FeNbSb half-Heusler, Ge-for-Sb substitution, defect formation energy minimized over growth conditions | r²SCAN with HSE06 band edges | formation energy for EF in the middle of the band gap 0.61 eV
ZnCdTe2 (space group #115), Tb-for-Cd substitution | r²SCAN+rVV10 with HSE06 band edges (remark: 4f levels left out) | (+/0) defect level above the top of the valence band 1.80 eV | (+/0) defect level below the bottom of the conduction band 0.01 eV
dehydroxylated pyrophyllite (Al2Si4O11) (space group #2) | r²SCAN+rVV10 | computed band gap Eg 4.84 eV
orthorhombic VBiO4, vanadium antisite on the Bi site | DFT-HSE06 | (2+/+) defect level above the top of the valence band 1.08 eV | (2+/+) defect level below the bottom of the conduction band 2.65 eV | (+/0) defect level above the top of the valence band 2.06 eV | (+/0) defect level below the bottom of the conduction band 1.67 eV | (0/-) defect level above the top of the valence band 2.94 eV | (0/-) defect level below the bottom of the conduction band 0.79 eV
GaCr2V3(100) slab (space group #123), terminated by a half-occupied layer of V, with Cr2Ga beneath | DFT-r2SCAN | half the trace of the surface stress tensor (tensile positive) 1.0 N/m
olivine Mn2GeS4(100) slab, Mn-terminated, with 2 S beneath, from the bulk band edges | DFT-r2SCAN | electron affinity 4.81 eV
Bi2(SO4)3 (space group C2/c), (001) surface, ending in Bi over O, from the bulk band edges | DFT-r2SCAN | ionization energy 7.38 eV
CuSrTeF (space group #129), Li-for-Sr substitution, defect formation energy minimized over growth conditions | r²SCAN with HSE06 band edges | formation energy for EF in the middle of the band gap -0.26 eV
SiO2, migration of the Na interstitial, α-quartz, singly positive | DFT-r2SCAN (remark: this method missed its lab check) | Em along [0 0 1] 0.12 eV
Y2O2(CN2) (space group P-3m1), (01-11) surface, ending in O over N | DFT-r2SCAN | filled surface-state level above Ev 0.25 eV | half the trace of the surface stress tensor (tensile positive) 1.5 N/m
ZrHfO4 (space group #7), complex formed by a Sr-for-Hf substitution and a W-for-Hf substitution, atomically ordered alloy | DFT-HSE06 (remark: the host may rearrange around Sr_Hf–W_Hf(+3); the host may rearrange around Sr_Hf(+2)) | E_bind (positive means attraction) for Fermi level at the host's own trapped hole's level -0.05 eV
PtBaSb(10-10) slab (space group #187), terminated by a half-occupied layer of Ba, with Pt beneath and, on the other side, terminated by a half-occupied layer of Ba, with Sb beneath | r²SCAN+rVV10 | mean surface energy γ 1.07 J m-2 | isotropic part of the mean tensile surface stress -0.6 N/m
Y12Ni6Sn (space group Im-3), (110) surface, ending in Sn over YNi | DFT-r2SCAN | WF 3.80 eV
ilmenite-type MnZnO3(10-14) slab, O-terminated, with 2 O beneath | r²SCAN+U | surface formation energy 1.27 J m-2
Ba4B2ON4 (space group #64), Be-for-B substitution | r²SCAN with HSE06 band edges (remark: further charges may be stable) | ZPL of the conduction-band-to-defect transition (initial charge state 0) 2.95 eV | relaxation energy for electron capture in charge state 0 0.56 eV | average phonon energy ⟨ħω⟩ for electron trapping at a defect of charge 0 39 meV | lower bound to the Huang-Rhys S factor for electron capture at a centre in charge state 0 14.2 | classical barrier for nonradiative electron capture in the 0 charge state 2.54 eV | Eem (radiative e⁻ capture, initial charge 0) 2.39 eV
Zn0.943Ge0.057Te (space group F-43m), random alloy | r²SCAN+rVV10 | average Zn–Te nearest-neighbor distance 2.64 angstrom | average Ge–Te nearest-neighbor distance 2.85 angstrom
ReNa2Cl6 (space group #148) | r²SCAN+rVV10 | χ (monolayer) 4.88 eV | layer height h from lowest to highest nucleus 2.76 angstrom | layer strain upon isolation from the bulk 0.0 % | interlayer spacing in the crystal 5.57 angstrom | distance of closest approach between atoms of different layers 3.61 angstrom
Zr2La2O5Te2 (space group #139) | r²SCAN+rVV10 | ΔHf -3.16 eV/atom
weberite-type NbPr3O7(001) slab, terminated by a half-occupied layer of PrNb, with 2 O beneath, from the bulk band edges | DFT-HSE06 (remark: 4f levels left out) | electron affinity 1.94 eV
Cd2Tm(10-11) slab (space group #191), Cd-terminated, with Tm beneath | DFT-r2SCAN | half the trace of the surface stress tensor (tensile positive) 0.7 N/m
cubic BAs (space group #216), complex formed by a Be-for-B substitution and a Si-for-As substitution | DFT-HSE06 | (0/-) defect level above the top of the valence band 0.28 eV | (0/-) defect level below the bottom of the conduction band 1.55 eV | (-/2-) defect level above the top of the valence band 1.00 eV | (-/2-) defect level below the bottom of the conduction band 0.83 eV
Bi2CaO6(101) slab (space group #136), O-terminated, with BiO beneath | DFT-r2SCAN | change in distance of the outermost O atoms from the slab midplane on relaxation 0.24 angstrom
lithium niobite (NbLiO2), Cl-for-O substitution, defect formation energy minimized over growth conditions | r²SCAN with HSE06 band edges | formation energy for EF in the middle of the band gap 3.55 eV
Ga2Sr3O6(101) slab (space group #139), GaO-terminated, with O beneath, from the bulk band edges | DFT-r2SCAN | ionization energy 4.75 eV
K2Ca(SO4)2·H2O (space group P21/m), (010) surface, ending in K over 2 O, from the bulk band edges | DFT-HSE06 | ionization energy 6.70 eV
Cd3SiO5 (space group #129), Cr-for-Cd substitution, Wyckoff 2c, x = 0.25, y = 0.25, z = 0.46, in the chemical potential limit that most favors the defect | r²SCAN with HSE06 band edges (remark: further charges may be stable) | formation energy (charge +4, Fermi level at VBM) -3.46 eV | formation energy (charge +3, Fermi level at VBM) -4.15 eV | formation energy (charge +2, Fermi level at VBM) -3.54 eV | formation energy (charge +1, Fermi level at VBM) -2.15 eV
Al4GaCuSe8(001) slab (space group #111), terminated by a half-occupied layer of Cu, with 2 Se beneath, from the bulk band edges | DFT-r2SCAN | electron affinity 3.98 eV
Sn2Cd2As3P(001) slab (space group #5), terminated by a half-occupied layer of As, with Cd beneath, from the bulk band edges | DFT-HSE06 | electron affinity 4.36 eV
C22H8F8 (space group #2), S-for-F substitution, Wyckoff 2i, at 0.49 0.99 0.35 in direct coordinates | DFT-HSE06 | (0/-) defect level above the top of the valence band 1.80 eV | (0/-) defect level below the bottom of the conduction band 1.63 eV
IrY3O6 (space group #148), Y self-interstitial | r²SCAN with HSE06 band edges | unpaired-electron count n_unp at a net charge of +3 0.00 | unpaired-electron count n_unp at a net charge of +2 1 | unpaired-electron count n_unp at a net charge of +1 0.00 | unpaired-electron count n_unp at a net charge of 0 1 | unpaired-electron count n_unp at a net charge of -1 0.00
Mo2PrTlO8(201) slab (space group #126), terminated by O (out of Mo2O2), with O, a half-occupied layer of Mo2O2, O, TlPrO2, O, O, Mo2O (out of Mo2O2) and O beneath, from the bulk band edges | DFT-HSE06 (remark: 4f levels left out) | electron affinity 3.68 eV
4H-SiC, complex formed by an As-for-Si substitution and a B-for-C substitution | DFT-HSE06 | total spin moment for q = +1 1 μB | total spin moment for q = 0 0 μB